DFT results

polar orthorhombic (Pca21) HfO2 with Ta on 3.12% of the cation sites and N on 1.56% of the anion sites, stress-free, one quasi-random Hf31TaO63N cell, uniform polarization reversal with the polar and spacer layers swapping roles; r2SCAN+rVV10 (remark: this method missed its lab check; another path to the same state is lower; real films switch at far lower fields); intrinsic E_c from the steepest slope of the path (forward) 15.8 MV/cm; intrinsic coercive field for backward switching, from the steepest slope of the energy path 15.9 MV/cm
amorphous SiO2 with 4.1 OH per nm², reaction O-H* + Ru(PhEt)(Et-chd) → O-Ru(Et-chd)(PhEt·H)* (Ru(PhEt)(Et-chd) = (1-ethyl-1,4-cyclohexadiene)(ethylbenzene)ruthenium), 1.45 nm² cell, gas at 10 Pa; transition-state theory on rev-vdW-DF2//r2SCAN+rVV10 (remark: this method missed its lab check on sticking probabilities; a lower path may exist; an approximate top, which may be no true saddle; one patch of a glass that a learned potential made; the adsorbed and transition states count from slightly different forms of the surface; the product can fall back, so it assumes a further step that takes 1 s; the slab has a lower form; with estimated vibrations); log10(r_net / s⁻¹) per site at 150 °C, competing reactions neglected -7.2; log10(r_net / s⁻¹) per site at 250 °C, competing reactions neglected -8.8; log10(r_net / s⁻¹) per site at 350 °C, competing reactions neglected -9.9; log10(r_net / s⁻¹) per site at 450 °C, competing reactions neglected -10.6
H-terminated 4H-SiC(0001) (one H per surface Si atom), reaction Si-H* + MoOCl4 → Si-MoOCl3* + HCl, lateral cell area 0.98 nm², under 10 Pa of gas; transition-state theory on HSE06-D3(BJ)//r2SCAN+rVV10 (remark: r2SCAN+rVV10 missed its lab check on sticking probabilities; a lower path may exist; a spin crossing wasn't calculated; a structure isn't fully relaxed; an electron probably moves on adsorption; its electronic state is in doubt; on the hexagonally stacked one of this polytype's two terraces; the product isn't quite the equation's; with estimated vibrations); log10(r_net / s⁻¹) per site at 150 °C, competing reactions neglected -24.8; log10(r_net / s⁻¹) per site at 250 °C, competing reactions neglected -20.2; log10(r_net / s⁻¹) per site at 350 °C, competing reactions neglected -17.1; log10(r_net / s⁻¹) per site at 450 °C, competing reactions neglected -14.9
magnesium oxide (MgO), P substituting for O, lowest-energy configuration for each charge state; HSE06 (remark: the supercell may bias an open shell's anisotropy; not checked against measurements); formation energy shift per percent of tensile biaxial (001) strain, q = +1, at E_F = E_V -267 meV/%; rate of change of the formation energy with uniaxial-stress tensile strain along [110], q = +1, Fermi energy at the valence band edge, lowest value over orientations -162 meV/%; strain coefficient of the formation energy (tension positive) for uniaxial loading along [110] with free lateral relaxation, most positive over orientations, charge +1, Fermi level at E_V -93 meV/%
reaction C2H2* → 2 CH* on Ir(111) precovered with 7.8 CH per nm², lateral cell area: 1.03 nm²; harmonic transition-state theory on r2SCAN+rVV10//rev-vdW-DF2 (remark: the same calculation in rev-vdW-DF2 missed its lab check on clean surfaces' barriers; the barrier may be too high, as the path starts above the reactants' lowest state); log10(k_f/s⁻¹) at 200 °C 0.7; log10(k_f/s⁻¹) at 300 °C 2.8; log10(k_f/s⁻¹) at 400 °C 4.4; log10 k_b (s⁻¹ per site, unit coverages) at 300 °C 1.1
NH₂- and NH-covered beta-phase Si₃N₄(0001) (6.0 and 6.0 per nm², respectively), adsorbed product of the step N-H* + GaEt3 → N-GaEt2* + C2H6, areal coverage of 0.67 per square nanometer; r2SCAN on r2SCAN+rVV10 geometries (remark: the product may have lower forms); ΔVL on adsorption with respect to the adsorbate-free substrate 0.35 eV
AlMe2Cl adsorbed on hydroxylated wurtzite ZnO(0001), with 5.6 bridging OH per nm², intact molecule, surface coverage 0.92 nm^-2; rev-vdW-DF2//r2SCAN+rVV10 (remark: not checked against measurements; the slab has an unscreened polarization field; at best metastable, as a reacted form is lower in r2SCAN+rVV10; a bond of the surface opens); adsorption energy relative to ½ [AlMe2Cl]2 -2.14 eV
(Ga, Cl) co-doped anatase TiO₂ (1 Ga_Ti + 1 Cl_O in 8 f.u.), lowest-energy config. found, stress σ = 0, s.g. P1; r2SCAN+rVV10 (remark: not checked against measurements); average bond length d_av of Ga 1.913 Å; ECN of Ga 4.2; average bond length d_av of Ti 1.908 Å; ECN of Ti 5
CaNiGe (P4/nmm), r²SCAN geometry; HSE06 + Boltzmann transport with a constant relaxation time (remark: the same calculation in r2SCAN missed its lab check on Hall coefficients for a constant mean free path; so anisotropic that a polycrystal's value can lie far from the mean); ordinary Hall coefficient for B ∥ a and ω_cτ ≪ 1 at 295 K (R_H < 0 for electrons) 1.33 ×10⁻¹⁰ m³/C; weak-field ordinary Hall constant at 295 K for a c-axis field (positive if hole-like) 1.74 ×10⁻¹⁰ m³/C; direction-averaged ordinary low-field Hall coefficient R_H at 295 K (negative for electrons) 1.47 ×10⁻¹⁰ m³/C
dititanium nitride (Ti₂N) (P4₂/mnm), W impurity, Δμ_i ≤ 0 and vacancy E_f ≥ 0 as the only bounds on the rich limits, no limits from other compounds; optB86b-vdW on r2SCAN geometries (remark: the same calculation in r2SCAN missed its lab check); equilibrium activation energy for diffusion by the Ti vacancy mechanism, relative to its most stable site (Ti-rich limit) 7.13 eV; Q (V_Ti mechanism, equilibrium, N-rich, from the most stable site) 4.96 eV
amorphous GaZnO_x (Ga/Zn = 1/1), O atom (of a hydroxyl; neighbours Zn at 1.95 Å (which has 3 O), Zn at 1.98 Å (4 O), Zn at 2.26 Å (5 O); H at 0.975 Å; 0.98 Å from the defect) at an O vacancy holding two H (charge +2; as one H on metal and a hydroxyl; the missing O was bonded to 2 Ga and 1 Zn; nearest metals Ga at 1.7 Å, Ga at 2.1 Å, Zn at 2.2 Å, Zn at 3.3 Å and Zn at 3.5 Å); LAK ΔSCF on r2SCAN geometries (remark: a learned potential made the glass; without the cell's charged background, about 0.2 eV higher per unit of positive charge); O 1s core-level binding energy shift relative to the O average in the defect-free film 1.36 eV
Mo_Ni substitutional defect at the (110) twin boundary of MnP-type NiSi, 1.47 solute atoms/nm²; PBEsol + Landauer transport (remark: the same calculation in r2SCAN missed its lab check on pure metals' clean boundaries; may not be converged); Δγ_GB (specific resistance change from the clean GB) 0.41 fΩ m²; area-specific resistance 1.56 fΩ m²; average electron reflection coefficient 49.1 %; areal Landauer conductance 0.3142 ×10¹⁵ S/m²